{"formula": "amorphous indium gallium oxide with an atomic In:Ga ratio of 1:1", "case": "In atom (neighbours O at 2.12, 2.15, 2.19, 2.20 and 2.39 Å; H at 1.80 Å; nearest metal In at 3.27 Å; 1.8 Å from the defect) at interstitial H (charge -1; as H on metal; nearest metals In at 1.8 Å, In at 2.1 Å, In at 3.1 Å, Ga at 3.3 Å and Ga at 3.3 Å)", "xc": "LAK on r2SCAN geometries", "remark": "such values missed their lab check, which had only other elements; a learned potential made the glass; usually not the lowest form at this charge; includes a lasting rearrangement of the glass", "¹¹⁵In C_Q [MHz]": 271, "electric field gradient asymmetry parameter": 0.75}
{"formula": "amorphous In2O3", "case": "In atom (bonded to 6 O; 3.12 Å from the defect) at an O vacancy holding one H (charge +1; as H on metal; the missing O was bonded to 3 In; nearest metals In at 2.1 Å, In at 2.2 Å, In at 2.3 Å, In at 3.1 Å and In at 3.2 Å)", "xc": "r²SCAN", "remark": "such values missed their lab check, which had only other elements; a learned potential made the glass", "¹¹⁵In C_Q [MHz]": -121, "electric field gradient asymmetry parameter": 0.51}
{"formula": "amorphous In-Zn oxide (In:Zn = 2:1)", "case": "In atom (bonded to 6 O at 2.14 to 2.26 Å), defect-free, quenched sample 4", "xc": "r2SCAN with semicore states", "remark": "such values missed their lab check, which had only other elements; a learned potential made the glass", "¹¹⁵In C_Q [MHz]": 128}
{"formula": "amorphous In-Ga oxide (In:Ga = 2:1)", "case": "In atom (bonded to 5 O; 3.15 Å from the defect) at an O vacancy (charge +2; the missing O was bonded to 2 In and 1 Ga; nearest metals In at 2.2 Å, In at 2.2 Å, Ga at 2.9 Å, In at 3.1 Å and Ga at 3.2 Å)", "xc": "LAK on r2SCAN geometries", "remark": "such values missed their lab check, which had only other elements; a learned potential made the glass", "¹¹⁵In C_Q [MHz]": 130}
{"formula": "amorphous multicomponent oxide with In, Ga and Zn cations in a mole ratio of 10:1:1", "case": "In atom (bonded to 5 O at 2.01 to 2.33 Å), pristine structure from quench run 6", "xc": "r2SCAN with semicore states", "remark": "such values missed their lab check, which had only other elements; a learned potential made the glass", "¹¹⁵In C_Q [MHz]": -464}
{"formula": "amorphous multicomponent oxide with In, Ga and Zn cations in a mole ratio of 2:1:1", "case": "In atom (with a share of the trapped electrons; neighbours O at 2.18, 2.22, 2.24 and 2.34 Å; nearest metal In at 2.88 Å; 2.0 Å from the defect) at an O vacancy holding one H (charge -1; as H on metal; the missing O was bonded to 3 In and 1 Zn; nearest metals Zn at 1.7 Å, In at 1.9 Å, In at 2.0 Å, In at 2.4 Å and Ga at 3.7 Å)", "xc": "HSE06 on r2SCAN geometries", "remark": "such values missed their lab check, which had only other elements; a learned potential made the glass; it may ionize in a larger cell; metals trap two of the electrons, and in HSE06 such forms are almost never as stable as charge +1", "¹¹⁵In C_Q [MHz]": -204, "electric field gradient asymmetry parameter": 0.44}
{"formula": "amorphous multicomponent oxide with In, Ga and Zn cations in a mole ratio of 3:1:1", "case": "In atom (bonded to 6 O at 2.09 to 2.58 Å), pristine structure from quench run 8", "xc": "r2SCAN with semicore states", "remark": "such values missed their lab check, which had only other elements; a learned potential made the glass", "¹¹⁵In C_Q [MHz]": 189}
{"formula": "amorphous indium zinc oxide with an atomic In:Zn ratio of 1:1", "case": "In atom (bonded to 5 O at 2.08 to 2.26 Å), pristine structure from quench run 6", "xc": "r2SCAN with semicore states", "remark": "such values missed their lab check, which had only other elements; a learned potential made the glass; the sign means little, as η is near 1", "¹¹⁵In C_Q [MHz]": -151}
{"formula": "amorphous multicomponent oxide with In, Ga and Zn cations in a mole ratio of 2:3:1", "case": "In atom (bonded to 5 O; 3.98 Å from the defect) at an O vacancy (charge 0; the missing O was bonded to 3 In and 1 Ga; nearest metals In at 1.7 Å, In at 2.3 Å, Ga at 2.5 Å, Ga at 2.8 Å and In at 2.8 Å)", "xc": "HSE06 on r2SCAN geometries", "remark": "such values missed their lab check, which had only other elements; a learned potential made the glass", "¹¹⁵In C_Q [MHz]": 198}
{"formula": "amorphous multicomponent oxide with In, Ga and Zn cations in a mole ratio of 5:1:6", "case": "In atom (with a share of the trapped electrons; neighbours O at 2.09, 2.10 and 2.17 Å; nearest metal Zn at 2.82 Å; 4.02 Å from the defect) at interstitial H (charge -1; as a hydroxyl; nearest metals Zn at 2.2 Å, Zn at 2.4 Å, In at 2.5 Å, Zn at 2.7 Å and In at 2.7 Å)", "xc": "LAK on r2SCAN geometries", "remark": "such values missed their lab check, which had only other elements; a learned potential made the glass; it may ionize in a larger cell; metals trap two of the electrons, and in HSE06 such forms are almost never as stable as charge +1", "¹¹⁵In C_Q [MHz]": -337, "electric field gradient asymmetry parameter": 0.50}
{"formula": "amorphous multicomponent oxide with In, Ga and Zn cations in a mole ratio of 2:1:3", "case": "In atom (bonded to 6 O at 2.10 to 2.25 Å), pristine structure from quench run 5", "xc": "LAK on r2SCAN geometries", "remark": "such values missed their lab check, which had only other elements; a learned potential made the glass", "¹¹⁵In C_Q [MHz]": 123}
{"formula": "amorphous multicomponent oxide with In, Ga and Zn cations in a mole ratio of 1:4:1", "case": "In atom (bonded to 5 O; to 6 O without the defect; 2.60 Å from the defect) at interstitial H (charge -1; as a hydroxyl; nearest metals Zn at 2.4 Å, Ga at 2.5 Å, In at 2.6 Å, Zn at 2.7 Å and Zn at 2.7 Å)", "xc": "LAK on r2SCAN geometries", "remark": "such values missed their lab check, which had only other elements; a learned potential made the glass; it may ionize in a larger cell; metals trap two of the electrons, and in HSE06 such forms are almost never as stable as charge +1", "¹¹⁵In C_Q [MHz]": 199}
{"formula": "amorphous multicomponent oxide with In, Ga and Zn cations in a mole ratio of 3:2:1", "case": "In atom (neighbours O at 2.08, 2.12, 2.13, 2.33 and 2.38 Å; H at 1.93 Å; nearest metal In at 3.12 Å; 1.93 Å from the defect) at an O vacancy holding one H (charge +1; as H on metal; the missing O was bonded to 3 In and 1 Ga; nearest metals In at 2.1 Å, In at 2.3 Å, In at 2.3 Å, Ga at 2.4 Å and Ga at 3.7 Å)", "xc": "HSE06 on r2SCAN geometries", "remark": "such values missed their lab check, which had only other elements; a learned potential made the glass", "¹¹⁵In C_Q [MHz]": 352, "electric field gradient asymmetry parameter": 0.37}
{"formula": "amorphous indium gallium oxide with an atomic In:Ga ratio of 1:2", "case": "In atom (bonded to 5 O at 2.12 to 2.21 Å), pristine structure from quench run 8", "xc": "r2SCAN with semicore states", "remark": "such values missed their lab check, which had only other elements; a learned potential made the glass", "¹¹⁵In C_Q [MHz]": -194}
{"formula": "amorphous indium zinc oxide with an atomic In:Zn ratio of 1:5", "case": "In atom (bonded to 5 O at 2.02 to 2.25 Å), pristine structure from quench run 3", "xc": "LAK on r2SCAN geometries", "remark": "such values missed their lab check, which had only other elements; a learned potential made the glass", "¹¹⁵In C_Q [MHz]": -180}
{"formula": "amorphous indium gallium oxide with an atomic In:Ga ratio of 3:1", "case": "In atom (bonded to 6 O; 3.60 Å from the defect) at an O vacancy (charge +2; the missing O was bonded to 2 In and 2 Ga; nearest metals Ga at 2.2 Å, Ga at 2.3 Å, In at 2.3 Å, In at 2.4 Å and Ga at 3.6 Å)", "xc": "r²SCAN", "remark": "such values missed their lab check, which had only other elements; a learned potential made the glass", "¹¹⁵In C_Q [MHz]": 104, "electric field gradient asymmetry parameter": 0.13}
{"formula": "amorphous multicomponent oxide with In, Ga and Zn cations in a mole ratio of 1:1:2", "case": "In atom (bonded to 6 O; 3.90 Å from the defect) at an O vacancy holding one H (charge -1; as H on metal; the missing O was bonded to 1 Ga and 2 Zn; nearest metals Zn at 1.6 Å, Ga at 1.7 Å, Zn at 2.1 Å, Zn at 3.2 Å and Ga at 3.3 Å)", "xc": "HSE06 on r2SCAN geometries", "remark": "such values missed their lab check, which had only other elements; a learned potential made the glass; it may ionize in a larger cell; metals trap two of the electrons, and in HSE06 such forms are almost never as stable as charge +1; the sign means little, as η is near 1", "¹¹⁵In C_Q [MHz]": -138}
{"formula": "amorphous In-Ga-Zn oxide (In:Ga:Zn = 4:1:1)", "case": "In atom (bonded to 6 O; to 5 O without the defect; 2.62 Å from the defect) at two interstitial H from a split H2 (charge 0; as one H on metal and a hydroxyl; the metals nearest to either H are In at 1.8 Å, In at 2.6 Å, In at 2.6 Å, In at 2.6 Å and In at 2.7 Å)", "xc": "LAK on r2SCAN geometries", "remark": "such values missed their lab check, which had only other elements; a learned potential made the glass", "¹¹⁵In C_Q [MHz]": -159}
{"formula": "amorphous indium zinc oxide with an atomic In:Zn ratio of 1:2", "case": "In atom (bonded to 5 O; 2.75 Å from the defect) at an O vacancy (charge +2; the missing O was bonded to 1 In and 3 Zn; nearest metals Zn at 2.5 Å, In at 2.8 Å, Zn at 2.9 Å, Zn at 3.0 Å and Zn at 3.1 Å)", "xc": "LAK on r2SCAN geometries", "remark": "such values missed their lab check, which had only other elements; a learned potential made the glass; the sign means little, as η is near 1", "¹¹⁵In C_Q [MHz]": 188}